At the MACE-MPA-0 (machine-learned potential) level, ordered MgSe0.5Te0.5 (P4/mmm) (shear strain of +2.25% between the [100] and [001] directions) shows an energy relative to the unstrained cell of 1.221 meV/atom and a shear stress of 0.729 GPa. At the PBEsol level, RbBrF2 (R-3m) (-0.75% biaxial strain in the (0001) plane) shows an energy relative to the unstrained cell of 0.168 meV/atom and a mean in-plane stress, positive in tension of -0.134 GPa. At the r2SCAN level, zinc-blende BeS (F-43m) (-2% biaxial strain parallel to (110)) shows an energy relative to the unstrained cell of 8.502 meV/atom and a mean in-plane stress, positive in tension of -4.722 GPa. According to HSE06, WMo2Cr (F-43m) (-2.25% biaxial strain in the (001) plane, other dimensions held) has an energy relative to the unstrained cell of 33.21 meV/atom and a mean in-plane stress, positive in tension of -17.69 GPa. At the Stillinger-Weber (force field) level, Cd3Zn4Se7 (R3m) (+2% biaxial strain in the (0001) plane, other dimensions held) shows an energy relative to the unstrained cell of 9.542 meV/atom and a mean in-plane stress, positive in tension of 2.984 GPa. At the PBEsol level, GaAl2P3 (Imm2) (+2% biaxial strain parallel to (001)) shows an energy relative to the unstrained cell of 6.339 meV/atom and a mean in-plane stress, positive in tension of 2.453 GPa. At the PET-OMat-S (machine-learned potential) level, BeZn4S3Te2 (R3m) (+2% biaxial strain parallel to (10-10)) shows an energy relative to the unstrained cell of 5.718 meV/atom and a mean in-plane stress, positive in tension of 2.007 GPa. According to PET-MAD-S 1.6+D3(BJ) (machine-learned potential), AgAuBr2Cl2 (P-1) (-1.5% biaxial strain parallel to (001)) has an energy relative to the unstrained cell of 0.787 meV/atom and a mean in-plane stress, positive in tension of -0.338 GPa. At the r2SCAN level, ordered ZnS0.5Te0.5 (R3m) (shear strain of +3.6% between the [0001] and [1-100] directions) shows an energy relative to the unstrained cell of 2.451 meV/atom and a shear stress of 0.919 GPa. According to PET-MAD-S 1.6 (machine-learned potential), 2H-Si (ε_[0001] = -1%, uniaxial) has an energy relative to the unstrained cell of 1.111 meV/atom and a uniaxial stress, positive in tension of -1.802 GPa. At the PET-OMat-S (machine-learned potential) level, NaGaO2 (I-42d) (-3% biaxial strain in (100), no Poisson relaxation) shows an energy relative to the unstrained cell of 12.97 meV/atom and a mean in-plane stress, positive in tension of -5.476 GPa. At the r2SCAN level, CdSiN2 (I-42d) (-0.75% biaxial strain parallel to (001)) shows an energy relative to the unstrained cell of 0.984 meV/atom and a mean in-plane stress, positive in tension of -1.679 GPa.